{"compound": "salesite (copper(II) hydroxide iodate)", "method": "r2SCAN+rVV10", "specific heat cv at 298 K [J/(g K)]": 0.473}
{"compound": "scheelite-type yttrium vanadate", "method": "r²SCAN", "temperature coefficient of the valence band edge at 300 K (fixed lattice) [meV/K]": 0.36, "zero-point renormalization of the valence band maximum at fixed lattice parameters [meV]": 273, "VBM renormalization at 300 K without thermal expansion [meV]": 331}
{"compound": "Ba2Sb", "space_group": "#139", "method": "r2SCAN+rVV10", "vibrational free energy at 50 K [meV/atom]": 10, "vibrational free energy at 100 K [meV/atom]": 0.0, "vibrational free energy at 200 K [meV/atom]": -38, "vibrational free energy at 298 K [meV/atom]": -88, "vibrational free energy at 600 K [meV/atom]": -287, "vibrational free energy at 1000 K [meV/atom]": -611}
{"compound": "SnCdCu2TeSe3", "space_group": "#8", "system": "T = 300 K", "method": "r2SCAN+rVV10", "50% quantile of the κL-weighted phonon frequency distribution for a 100 nm grain size [cm^-1]": 36, "90% quantile of the κL-weighted phonon frequency distribution for a 100 nm grain size [cm^-1]": 86}
{"compound": "langasite-type ZrGa5La3O14", "system": "T = 600 K", "method": "r²SCAN", "50% quantile of the κL-weighted phonon frequency distribution for a 100 nm grain size [cm^-1]": 63, "90% quantile of the κL-weighted phonon frequency distribution for a 100 nm grain size [cm^-1]": 423}
{"compound": "BiAgSeS", "space_group": "#186", "method": "r²SCAN", "remark": "signs depend on the cell's orientation", "d31 coefficient for second-harmonic generation [pm/V]": -94.1, "d33 coefficient for second-harmonic generation [pm/V]": 32.2}
{"compound": "cobalt digermanide (CoGe2)", "space_group": "#64", "method": "r²SCAN", "resistivity temperature coefficient α at 300 K [% per K]": 0.37, "electrical resistivity at 77 K [micro-ohm cm]": 2.5, "electrical resistivity ρ at 300 K of a 8 nm wire oriented along the most favourable of the three axes [micro-ohm cm]": 32, "electronic mean free path λ at T = 300 K weighted by contribution to the current [nm]": 11, "Drude lifetime τD at T = 300 K [fs]": 20, "Wiedemann–Franz estimate of κe at T = 300 K [W m⁻¹ K⁻¹]": 40}
{"compound": "NaPr2(SO4)2F3", "space_group": "C2/c", "method": "r²SCAN", "static dielectric constant ε0": 9.3}
{"compound": "MgSiTeO6", "space_group": "P-31c", "method": "r²SCAN", "static dielectric constant ε0": 9.2}
{"compound": "IrScO4", "space_group": "#14", "method": "r²SCAN", "shortest Ir–O bond length [Å]": 1.92, "shortest Sc–O bond length [Å]": 2.02}
{"compound": "ZrZn6Ba6S14", "space_group": "#140", "system": "T = 300 K", "method": "r2SCAN+rVV10", "phonon thermal conductivity [W m⁻¹ K⁻¹]": 1.2, "lattice thermal conductivity κ_pure of isotopically pure material [W m⁻¹ K⁻¹]": 1.2, "lattice thermal conductivity at a grain size of 100 nm [W m⁻¹ K⁻¹]": 0.94, "thermal diffusivity α (lattice only) [mm²/s]": 0.72, "CV per unit volume [MJ/(m³ K)]": 1.59, "specific-heat-weighted anharmonic phonon linewidth in percent of frequency": 3.0}
{"compound": "Ca5Ge2P6", "space_group": "#55", "system": "T = 600 K", "method": "r²SCAN", "median phonon mean free path for heat conduction [nm]": 9.1, "median phonon group velocity (heat-carrying modes) [km/s]": 2.9, "median lifetime of heat-carrying phonons [ps]": 3.1}
{"compound": "Pt2Te3", "space_group": "#166", "method": "PBEsol + spin-orbit coupling", "Eliashberg coupling constant λ": 0.25, "relative contribution of the three lowest phonon branches to λ [%]": 25, "Tc [K]": 0.00, "anisotropic Tc [K]": 0.00, "electronic heat capacity coefficient renormalised by electron-phonon coupling [mJ/(K² mol of formula units)]": 4.0, "density of states at the Fermi level for both spins [per eV per atom]": 0.27}
{"compound": "CdCu2SiTe2S2", "space_group": "#5", "system": "electrons", "method": "HSE06 + spin-orbit coupling", "S at carrier concentration 1e+18 cm⁻³ and T = 900 K [μV/K]": -458, "S at carrier concentration 1e+19 cm⁻³ and T = 900 K [μV/K]": -273, "S at carrier concentration 1e+20 cm⁻³ and T = 900 K [μV/K]": -153}
{"compound": "thulium monoantimonide (TmSb)", "space_group": "#225", "system": "electrons", "method": "HSE", "S at carrier concentration 1e+18 cm⁻³ and T = 600 K [μV/K]": -9, "S at carrier concentration 1e+19 cm⁻³ and T = 600 K [μV/K]": -10, "S at carrier concentration 1e+20 cm⁻³ and T = 600 K [μV/K]": -11, "S at carrier concentration 1e+21 cm⁻³ and T = 600 K [μV/K]": -16}
{"compound": "CdCu2GeTe2Se2", "space_group": "#42", "system": "T = 300 K", "method": "r2SCAN+rVV10", "single-grain lattice thermal conductivity κl (a axis, 100 nm grain) [W m⁻¹ K⁻¹]": 2.2, "κL ∥ b (within one 100 nm grain) [W m⁻¹ K⁻¹]": 2.0, "c-axis lattice thermal conductivity of a single 100 nm grain [W m⁻¹ K⁻¹]": 1.5}
{"compound": "Cu4CoGe2S7", "space_group": "C2", "system": "at 300 K", "method": "r²SCAN", "phonon frequency below which 50% of the heat is carried [cm^-1]": 38, "phonon frequency below which 90% of the heat is carried [cm^-1]": 63}
{"compound": "Ir2SrGe2", "space_group": "#139", "system": "holes", "method": "HSE06 + spin-orbit coupling", "S at carrier concentration 1e+18 cm⁻³ and T = 300 K [μV/K]": -1, "S at carrier concentration 1e+19 cm⁻³ and T = 300 K [μV/K]": -1, "S at carrier concentration 1e+20 cm⁻³ and T = 300 K [μV/K]": -1, "S at carrier concentration 1e+21 cm⁻³ and T = 300 K [μV/K]": -1}
{"compound": "Ba2YInS5", "space_group": "Cmc21", "method": "HSE", "high-frequency dielectric constant ε∞": 5.15, "RI": 2.27, "birefringence": 0.058, "optical reflectivity at photon energies below Eg": 0.151, "electronic polarizability [Å³ per formula unit]": 33.0}
{"compound": "Ag2ZnC2O6", "space_group": "#148", "system": "T = 300 K", "method": "r²SCAN", "phonon thermal conductivity [W m⁻¹ K⁻¹]": 1.2, "lattice thermal conductivity κ_pure of isotopically pure material [W m⁻¹ K⁻¹]": 1.2, "lattice thermal conductivity at a grain size of 100 nm [W m⁻¹ K⁻¹]": 1.1, "thermal diffusivity α (lattice only) [mm²/s]": 0.48, "CV per unit volume [MJ/(m³ K)]": 2.55, "specific-heat-weighted anharmonic phonon linewidth in percent of frequency": 7.7}
{"compound": "brownmillerite (C4AF)", "system": "T = 300 K", "method": "r2SCAN+U", "cubic force at classical thermal amplitudes (% of harmonic)": 15, "percentage of the inverse lifetime of heat-carrying phonons due to four-phonon collisions": 13, "tunnelling contribution as a percentage of thermal conductivity": 29}
{"compound": "Mn2Ca3Si3O12", "space_group": "#88", "method": "r2SCAN+U", "vibrational free energy at 50 K [meV/atom]": 82, "vibrational free energy at 100 K [meV/atom]": 81, "vibrational free energy at 200 K [meV/atom]": 75, "vibrational free energy at 298 K [meV/atom]": 63, "vibrational free energy at 600 K [meV/atom]": -8, "vibrational free energy at 1000 K [meV/atom]": -156}
{"compound": "Al2Cu2Se3S", "space_group": "#5", "system": "holes", "method": "r2SCAN + spin-orbit coupling", "S at carrier concentration 1e+18 cm⁻³ and T = 600 K [μV/K]": 664, "S at carrier concentration 1e+19 cm⁻³ and T = 600 K [μV/K]": 467, "S at carrier concentration 1e+20 cm⁻³ and T = 600 K [μV/K]": 283, "S at carrier concentration 1e+21 cm⁻³ and T = 600 K [μV/K]": 150}
{"compound": "α-PtO2", "space_group": "P-3m1", "method": "r2SCAN + spin-orbit coupling", "electrical conductivity per relaxation time σ/τ of the undoped material at 900 K [×10¹⁸ per Ω m s]": 0.00086}